Within PBE, Ta4VSi3 (space group I4/mcm) is found to have a V/N of 15.4 A^3/atom. Within r²SCAN+U, NiFe2TcO6 (space group #146) is found to have a crystal density of 5.85 g cm⁻³ and a signed distance to the hull of all other phases (positive above) of 34 meV atom⁻¹. Within r²SCAN, MnP-type PdSn (spin-unpolarized) is found to have a shear modulus G of 40 GPa. Within r²SCANh, RbNiMoF6 (space group F-43m) is found to have a ΔE_f of -2.73 eV/atom. Na4CuFe3O8 (space group #166) was studied in r²SCAN+U, where its ΔE_f equals -1.64 eV/atom. Cs2CoS3 (space group #12) was studied in r²SCAN, where its ΔE_f equals -0.90 eV/atom. Rb2Li2SiO4 (space group P-1) was studied in r²SCAN, where its V/N equals 14.2 A^3/atom. Within r²SCAN, LaAl (space group #63) (spin-unpolarized) is found to have a crystal density of 4.60 g cm⁻³, a cohesion energy of 4.17 eV/atom and a D(E_F) of 0.797 per eV per atom. Within PBE, holmium monoarsenide (HoAs) (space group #225) (remark: 4f moments left out) is found to have a net magnetization of 0.00 μ_B/atom. Within r²SCAN+rVV10, MgTi2CN2 (space group #164) is found to have a crystal density of 4.49 g cm⁻³, a signed distance to the hull of all other phases (positive above) of 34 meV atom⁻¹, a cohesion energy of 6.22 eV/atom and a D(E_F) of 0.09 per eV per atom. CsRbGa2S4 (space group #5) was studied in PBE, where its ΔE_f equals -1.05 eV/atom. Within r²SCAN, CaMgAlF7 (space group #74) is found to have a calculated E_g of 8.26 eV. Rb3VTe4 (space group I-43m) was studied in HSE06, where its calculated smallest direct gap equals 1.49 eV. Within HSE06+D3, NHCl4 (space group #2) is found to have a V/N of 21.7 A^3/atom. K3InBr4 (space group #42) was studied in r²SCAN+rVV10, where its V/N equals 34.9 A^3/atom. Mo2GaC MAX phase (space group #194) (compare: mixture) was studied in LDA against the same mixture, where its LDA energy relative to the mixture of competing phases equals 26 meV atom⁻¹. inverse spinel nickel cobalt oxide (space group #74) was studied in r²SCAN, where its ΔE_f equals -1.29 eV/atom. Within r²SCAN+rVV10, elpasolite Cs2NaBiF6 (space group #225) is found to have a crystal density of 5.43 g cm⁻³, a signed distance to the hull of all other phases (positive above) of -37 meV atom⁻¹ and a cohesion energy of 3.97 eV/atom. Ca2MgP2 (space group #62) (gap: HSE06, wavelength: 589, thickness: 500) was studied in r²SCAN with independent particles and HSE06's gap, where its independent-particle electronic dielectric constant equals 7.10. Within r²SCAN, from the optical spectrum, YB2C2 (space group #127) (wavelength: 633, thickness: 10) is found to have a free-carrier plasma energy of 5.22 eV. Tl2Mn(SeO3)2 (space group #166) was studied in r²SCAN, where its ΔE_f equals -1.12 eV/atom. Within r²SCAN, dipotassium triselenide (K2Se3) (space group #18) (spin-unpolarized) is found to have a ΔE_f of -0.91 eV/atom. Within r²SCAN+rVV10, RbVP2S7 (space group #5) is found to have a current spin polarization along the optimal direction of 0.0 %, a largest altermagnetic band splitting of 0.00 eV and an average AM spin splitting of 0.000 eV. Cs2PtAs2 (space group #63) was studied in PBE, where its crystal density equals 5.91 g cm⁻³, its signed distance to the hull of all other phases (positive above) equals 193 meV atom⁻¹, its cohesion energy equals 2.91 eV/atom and its D(E_F) equals 0.93 per eV per atom. CrPtSb (space group #216) was studied in r²SCAN, where its V/N equals 20.0 A^3/atom. BaSrBi2O6 (space group #8) was studied in HSE06, where its V/N equals 16.0 A^3/atom. Within r²SCAN, MnFe2B3 (space group #14) is found to have a crystal density of 6.71 g cm⁻³, a signed distance to the hull of all other phases (positive above) of 19 meV atom⁻¹, a cohesion energy of 5.52 eV/atom and a D(E_F) of 0.46 per eV per atom. Li2PtI6 (space group P-31m) was studied in r²SCAN+rVV10, where its ΔE_f equals -0.71 eV/atom. CsCoO2 (space group #63) was studied in r²SCAN, where its calculated E_g equals 1.09 eV. Within r²SCAN, GeReF8 (space group #123) is found to have a net magnetization of 0.00 μ_B/atom. Within r²SCAN, CsMnFe2Se4 (space group #3) is found to have a ΔE_f of -0.84 eV/atom. Ni4PdPt (space group C2/m) was studied in PBEsol, where its net magnetization equals 0.57 μ_B/atom.